formula & space group & functional & remark & result \\
\hline
trigonal Ni$_{9}$Ba & P-3 & r²SCAN & the magnetic order is undecided & net magnetic moment μ 0.62 Bohr magnetons per atom \\
monoclinic Ga$_{2}$Be$_{4}$Ge$_{3}$SiN$_{10}$ (10-1) & C2 & r²SCAN & - & IP 5.99 eV \\